Calculated properties

| Compound | Symmetry | Functional | Remark | Lowest q = 0 optical phonon frequency ν_opt (minus sign if imaginary) [cm^-1] |
|---|---|---|---|---|
| FeLiO6Pb2 | No. 15 | PBEsol | not the ground state | 51.19 |
| BeCdSe2 | No. 33 | PBEsol | - | 47.69 |
| Cu2HgGeSSe3 | Cm | PET-MAD-S 1.6 (machine-learned potential) | - | 39.21 |
| BaIn4Sb2 | No. 12 | PBEsol | - | 31.13 |
| MnRh2Sc | No. 225 | SevenNet-l3i5 (machine-learned potential) | - | 106.5 |
| LaTe4Tl5 | No. 12 | PBEsol | - | 21.60 |
| CuHf4Pd | No. 123 | PET-MAD-S 1.6 (machine-learned potential) | - | 58.65 |
| AlFe3Sc2 | No. 194 | PET-OMat-S (machine-learned potential) | - | 116.3 |